{"compound": "amorphous Si₃N₄ with 4.3×10¹⁴ cm⁻² NH₂ and 4.3×10¹⁴ cm⁻² NH", "system": "reaction N-H* + Mo(NMe2)4 → N-Mo(NMe2)3* + HNMe2 (Mo(NMe2)4 = tetrakis(dimethylamido)molybdenum) at a full inhibitor layer of acetylacetone (enol) (bound by Hacac + NH2* → C5H7O2* + NH3; 3.4 per nm²), 1.16 nm² cell, gas at 10 Pa", "method": "transition-state theory on HSE06-D3(BJ)//r²SCAN+rVV10", "remark": "not checked against measurements; from a constrained structure, not a true saddle; its edge-sharing tetrahedra may be unusually reactive; its electronic state is in doubt; one patch of a glass that a learned potential made; the final products' energy is unknown; the slab has a lower form; with estimated vibrations", "log₁₀ of the net reaction rate per surface site (s⁻¹) at 150 °C, side reactions ignored": -86.1, "log₁₀ of the net reaction rate per surface site (s⁻¹) at 250 °C, side reactions ignored": -70.2, "log₁₀ of the net reaction rate per surface site (s⁻¹) at 350 °C, side reactions ignored": -59.4}
{"compound": "Mo(110) surface carrying 1.2 adsorbed nitrogen atoms per nm², with no termination before adsorption", "system": "reaction NH3(g) → N(surface) + 3/2 H2(g), 0.84 nm² cell", "method": "r²SCAN+rVV10", "remark": "this method missed its lab check", "average ΔE of reaction over the coverage range from zero to the present coverage [eV]": -0.88}
{"compound": "the gas-phase dissociative electron attachment e⁻ + AlHMe2 → AlMe2⁻ + H", "method": "r²SCAN-D4//ωB97X-D3(BJ)", "remark": "not checked against measurements", "0 K thermochemical threshold energy [eV]": 2.73}
{"compound": "bare Ru(0001) slab", "system": "surface Ru atom (bonded to 9 Ru, and to Cl of the adsorbate; level with the adsorbate-free surface's top heavy atom; one of 3 alike) beside the adsorbed product of the step HfCl4 → HfCl3* + Cl*, coverage 0.99 per nm²", "method": "r²SCAN ΔSCF on r²SCAN+rVV10 geometries", "remark": "its lab check passed, but had no case like this; the product may have lower forms", "EB(Ru 3d5/2) (EF = 0, calibrated to one experimental line) [eV]": 279.74, "ΔEB(Ru 3d5/2) relative to the substrate line [eV]": -0.26, "Ru 3d5/2 initial-state shift vs. the substrate line [eV]": -0.19, "Ru 3d5/2 final-state shift vs. the substrate line [eV]": -0.07}
{"compound": "the aqueous oxidation of the Ge-H bond of GeH(GeH3)2-H (a cluster model of germanium) by H2O2 with HCl", "system": "3 further explicit waters, etchant at 1 mol/L, its parts already together, one-step oxidation", "method": "ωB97M-V/C-PCM//B3LYP-D4", "remark": "this method missed its lab check; B3LYP-D4 and ωB97M-V disagree, so the saddle may be misplaced; ωB97M-V's barriers for Ge and SiGe are far above those from measured etch rates", "ΔG‡(25 °C, largest rise from reactants or any earlier minimum) [kJ mol⁻¹]": 133.8, "lg(k/s⁻¹) per bond from Eyring theory at 25 °C and c(preassociated etchant) = 1 mol/L": -10.7}
{"compound": "fragmentation of a free TaF molecule into atomic tantalum and the F⁻ anion upon electron capture", "method": "PBE0-D3(BJ)//ωB97X-D3(BJ)", "remark": "not checked against measurements; includes a large, rough spin-orbit shift; an atom's spin-orbit lowering may be too small", "0 K thermochemical threshold energy [eV]": 2.66}
{"compound": "a-InGaZnO (In:Ga:Zn = 3:2:1)", "system": "In atom (bonded to 6 O; 3.07 Å from the defect) at an O vacancy holding two H (charge +2; as one H on metal and a hydroxyl; the missing O was bonded to 2 In, 1 Ga and 1 Zn; nearest metals Ga at 1.9 Å, Zn at 2.4 Å, In at 2.7 Å, In at 3.0 Å and In at 3.7 Å)", "method": "DFT-r2SCAN", "remark": "not checked against measurements; a learned potential made the glass; without the cell's charged background, about 0.2 eV higher per unit of positive charge; with the core hole its sign may differ", "initial-state chemical shift of the In 1s binding energy from its mean in the defect-free film [eV]": 0.16, "initial-state In 1s core-level binding energy shift relative to the same atom in the defect-free structure [eV]": 0.27}
{"compound": "ordered Hf₀.₅Zr₀.₅O₂", "space_group": "Pc", "system": "C_O–Mg_Hf pair, polar orthorhombic phase, Hf and Zr in alternate (001) planes, charge +2, at a 3-fold site of O, C1 symmetry, atom: the defect's C, with 2 O, 1 Mg and 1 Hf as neighbours", "method": "DFT-r2SCAN", "Einstein frequency along the stiffest axis (all other atoms fixed) [cm^-1]": 1084, "middle principal Einstein frequency of the atom with the rest of the lattice held fixed [cm^-1]": 984, "Einstein-oscillator wavenumber ν̃_E for one atom vibrating along its axis of smallest force constant in an otherwise rigid lattice [cm^-1]": 523}
{"compound": "tetragonal SrTiO₃", "space_group": "I4/mcm", "system": "V_Ti, charge -3, spin 1/2, about C1 symmetry, nucleus: Sr with 12 O at 2.60 to 3.05 Å, 3.05 Å from the atom with the most spin, mean of 2 alike", "method": "r²SCAN on HSE06 geometries", "remark": "this charge is never the stable one; some of the distortion may be the host's own; the isotropic part lacks core polarization", "a_iso(⁸⁷Sr) [MHz]": 1.20, "axial part (A∥ − A_iso)/2 of the ⁸⁷Sr hyperfine interaction [MHz]": -0.15}
{"compound": "F on O's site in amorphous In-Ga oxide (In:Ga = 1:5)", "system": "at an O site originally bonded to Ga at 1.89 Å, Ga at 1.93 Å, Ga at 2.06 Å, Ga at 2.28 Å, Fermi level at the conduction band minimum, against ½F2 and ½O2", "method": "DFT-r2SCAN", "remark": "a learned potential made the glass; not checked against measurements; one site in one model; in a larger cell the conduction band may take its electrons; includes a lasting rearrangement of the glass", "E_form, charge state -1 [eV]": 0.78}
{"compound": "Ruddlesden-Popper Sr5Ti4O13", "system": "(001) film clamped to the lattice of SrRuO3, space group Cc", "method": "DFT-PBEsol", "remark": "not checked against measurements; its symmetry isn't settled", "strain energy with respect to the stress-free structure [meV per formula unit]": 6.2, "avg. in-plane stress (tensile +, compressive −) [GPa]": 0.9, "imposed biaxial strain (positive values are tensile) [%]": 0.37}
{"compound": "a-InGaZnO (In:Ga:Zn = 1:1:2)", "system": "Zn atom (bonded to 5 O at 1.95 to 2.44 Å), defect-free, quenched sample 1", "method": "HSE06 on r²SCAN geometries", "remark": "such values missed their lab check; a learned potential made the glass", "⁶⁷Zn quadrupole coupling constant (C_Q) [MHz]": -21.0}